Calculated properties

Ga<sub>2</sub>Au<sub>2</sub>Mg<sub>2</sub>Ca (No. 166) / r2SCAN meta-GGA / σ<sub>abs</sub>/V for a small spherical nanoparticle in water at λ = 400–700 nm: 28 μm²/μm³ / σ<sub>abs</sub>/V for a small spherical nanoparticle in water at λ = 700–1350 nm: 5.3 μm²/μm³
YbMg2Sb2 (P-3m1) / r²SCAN+rVV10 / σ<sub>abs</sub>/V for a small spherical nanoparticle in water at λ = 400–700 nm: 3.2 μm²/μm³ / σ<sub>abs</sub>/V for a small spherical nanoparticle in water at λ = 700–1350 nm: 1.9 μm²/μm³
Sn<sub>2</sub>Ga<sub>3</sub>CuCa<sub>3</sub> (No. 189) / r2SCAN meta-GGA / σ<sub>abs</sub>/V for a small spherical nanoparticle in water at λ = 400–700 nm: 15 μm²/μm³ / σ<sub>abs</sub>/V for a small spherical nanoparticle in water at λ = 700–1350 nm: 4.3 μm²/μm³
Ba2PtZn3Ga4 (P-4m2) / r2SCAN meta-GGA / σ<sub>abs</sub>/V for a small spherical nanoparticle in water at λ = 400–700 nm: 20 μm²/μm³ / σ<sub>abs</sub>/V for a small spherical nanoparticle in water at λ = 700–1350 nm: 5.2 μm²/μm³
TmAsSe (No. 62) / r2SCAN meta-GGA / σ<sub>abs</sub>/V for a small spherical nanoparticle in water at λ = 400–700 nm: 15 μm²/μm³ / σ<sub>abs</sub>/V for a small spherical nanoparticle in water at λ = 700–1350 nm: 3.1 μm²/μm³
Al<sub>2</sub>ZnPd<sub>3</sub> (No. 123) / r2SCAN meta-GGA / σ<sub>abs</sub>/V for a small spherical nanoparticle in water at λ = 400–700 nm: 39 μm²/μm³ / σ<sub>abs</sub>/V for a small spherical nanoparticle in water at λ = 700–1350 nm: 1.4 μm²/μm³
Sn<sub>2</sub>Cu<sub>2</sub>Ba (No. 129) / r2SCAN meta-GGA / σ<sub>abs</sub>/V for a small spherical nanoparticle in water at λ = 400–700 nm: 22 μm²/μm³ / σ<sub>abs</sub>/V for a small spherical nanoparticle in water at λ = 700–1350 nm: 7.0 μm²/μm³
Pt<sub>3</sub>YLa<sub>2</sub>Ge<sub>4</sub> (No. 115) / r2SCAN meta-GGA / σ<sub>abs</sub>/V for a small spherical nanoparticle in water at λ = 400–700 nm: 16 μm²/μm³ / σ<sub>abs</sub>/V for a small spherical nanoparticle in water at λ = 700–1350 nm: 6.6 μm²/μm³
Pt<sub>2</sub>Ca<sub>4</sub>N (No. 139) / r2SCAN meta-GGA / σ<sub>abs</sub>/V for a small spherical nanoparticle in water at λ = 400–700 nm: 15 μm²/μm³ / σ<sub>abs</sub>/V for a small spherical nanoparticle in water at λ = 700–1350 nm: 6.5 μm²/μm³
NiY<sub>8</sub>Se<sub>4</sub>S<sub>3</sub> (No. 166) / r2SCAN meta-GGA / σ<sub>abs</sub>/V for a small spherical nanoparticle in water at λ = 400–700 nm: 26 μm²/μm³ / σ<sub>abs</sub>/V for a small spherical nanoparticle in water at λ = 700–1350 nm: 13 μm²/μm³
Zn<sub>4</sub>Ag<sub>8</sub>Sc (No. 139) / r2SCAN meta-GGA / σ<sub>abs</sub>/V for a small spherical nanoparticle in water at λ = 400–700 nm: 21 μm²/μm³ / σ<sub>abs</sub>/V for a small spherical nanoparticle in water at λ = 700–1350 nm: 3.0 μm²/μm³
Al<sub>3</sub>PtHf<sub>3</sub>Si<sub>2</sub> (No. 189) / r2SCAN meta-GGA / σ<sub>abs</sub>/V for a small spherical nanoparticle in water at λ = 400–700 nm: 12 μm²/μm³ / σ<sub>abs</sub>/V for a small spherical nanoparticle in water at λ = 700–1350 nm: 4.9 μm²/μm³
Al<sub>15</sub>Ga<sub>3</sub>Cu<sub>2</sub>La<sub>5</sub> (No. 107) / r2SCAN meta-GGA / σ<sub>abs</sub>/V for a small spherical nanoparticle in water at λ = 400–700 nm: 12 μm²/μm³ / σ<sub>abs</sub>/V for a small spherical nanoparticle in water at λ = 700–1350 nm: 4.2 μm²/μm³
In<sub>4</sub>PdCa<sub>5</sub> (No. 123) / r2SCAN meta-GGA / σ<sub>abs</sub>/V for a small spherical nanoparticle in water at λ = 400–700 nm: 29 μm²/μm³ / σ<sub>abs</sub>/V for a small spherical nanoparticle in water at λ = 700–1350 nm: 5.7 μm²/μm³
InZnCuPd (No. 216) / r2SCAN meta-GGA / σ<sub>abs</sub>/V for a small spherical nanoparticle in water at λ = 400–700 nm: 28 μm²/μm³ / σ<sub>abs</sub>/V for a small spherical nanoparticle in water at λ = 700–1350 nm: 0.81 μm²/μm³
SmNiGa2 (Cmmm) / r2SCAN meta-GGA / σ<sub>abs</sub>/V for a small spherical nanoparticle in water at λ = 400–700 nm: 22 μm²/μm³ / σ<sub>abs</sub>/V for a small spherical nanoparticle in water at λ = 700–1350 nm: 6.7 μm²/μm³
RhBi2 (Pnnm) / r²SCAN+rVV10 / σ<sub>abs</sub>/V for a small spherical nanoparticle in water at λ = 400–700 nm: 8.4 μm²/μm³ / σ<sub>abs</sub>/V for a small spherical nanoparticle in water at λ = 700–1350 nm: 4.4 μm²/μm³
IrTi<sub>6</sub>N<sub>4</sub> (No. 63) / r2SCAN meta-GGA / σ<sub>abs</sub>/V for a small spherical nanoparticle in water at λ = 400–700 nm: 17 μm²/μm³ / σ<sub>abs</sub>/V for a small spherical nanoparticle in water at λ = 700–1350 nm: 5.2 μm²/μm³
ZnAuAg (No. 194) / r2SCAN meta-GGA / σ<sub>abs</sub>/V for a small spherical nanoparticle in water at λ = 400–700 nm: 25 μm²/μm³ / σ<sub>abs</sub>/V for a small spherical nanoparticle in water at λ = 700–1350 nm: 1.5 μm²/μm³
Cu<sub>3</sub>Ca<sub>4</sub>Ge (No. 25) / r2SCAN meta-GGA / σ<sub>abs</sub>/V for a small spherical nanoparticle in water at λ = 400–700 nm: 30 μm²/μm³ / σ<sub>abs</sub>/V for a small spherical nanoparticle in water at λ = 700–1350 nm: 8.2 μm²/μm³
Ba2Pt3CuSb4 (P-4m2) / r2SCAN meta-GGA / σ<sub>abs</sub>/V for a small spherical nanoparticle in water at λ = 400–700 nm: 21 μm²/μm³ / σ<sub>abs</sub>/V for a small spherical nanoparticle in water at λ = 700–1350 nm: 8.4 μm²/μm³
Rh<sub>6</sub>MoW (No. 187) / r2SCAN meta-GGA / σ<sub>abs</sub>/V for a small spherical nanoparticle in water at λ = 400–700 nm: 5.3 μm²/μm³ / σ<sub>abs</sub>/V for a small spherical nanoparticle in water at λ = 700–1350 nm: 2.5 μm²/μm³
Au<sub>5</sub>Ag<sub>2</sub>Pd<sub>5</sub> (No. 12) / r2SCAN meta-GGA / σ<sub>abs</sub>/V for a small spherical nanoparticle in water at λ = 400–700 nm: 20 μm²/μm³ / σ<sub>abs</sub>/V for a small spherical nanoparticle in water at λ = 700–1350 nm: 5.4 μm²/μm³
La2Rh3CuP4 (P-4m2) / r2SCAN meta-GGA / σ<sub>abs</sub>/V for a small spherical nanoparticle in water at λ = 400–700 nm: 17 μm²/μm³ / σ<sub>abs</sub>/V for a small spherical nanoparticle in water at λ = 700–1350 nm: 7.7 μm²/μm³